First-principles data

Within PET-OMat-S (machine-learned potential), HgPbS2 (P3m1) (remark: without LO-TO splitting) is found to have a highest Γ-point phonon frequency of 242 cm^-1.
Within rigid-ion Morse (force field), Ge2O6Zr (C222) (remark: without LO-TO splitting) is found to have a highest Γ-point phonon frequency of 1058 cm^-1.